hexagonal lanthanum oxide in P$\bar{3}$m1, nitrogen interstitial by HSE06 hybrid DFT (remark: a lower state may be missing; a further charge may be stable; this method missed its lab check) → maximum stable charge state, q$_{max}$ 3 e